Simulation summary

compound, symmetry, case, method, remark, highest zone-center phonon frequency [cm⁻¹]
Sr2Mn2ZnPb3, "I4mm, tetragonal", -, SevenNet-0 (machine-learned potential), without LO-TO splitting, 192
Ge5Si, "Imm2, orthorhombic", +1% biaxial strain in the (001) plane, Tersoff (force field), without LO-TO splitting, 422
NiSnBi2O8, "C2/m, monoclinic", -, PET-OMat-S (machine-learned potential), without LO-TO splitting, 619
GeSnO4, "P21/c, monoclinic", -, r2SCAN, without LO-TO splitting, 803
Al2PAs, "P-4m2, tetragonal", +1.5% shear strain between [001] and [110], PBE, without LO-TO splitting, 430
AgCuHg, "Imma, orthorhombic", -, MACE-MPA-0 (machine-learned potential), without LO-TO splitting, 225
InBTeF4, "F-43m, cubic", -, PBEsol, doubtful; without LO-TO splitting, 1020
WTi2VO8, "C2/m, monoclinic", -, PET-OMat-S (machine-learned potential), without LO-TO splitting, 765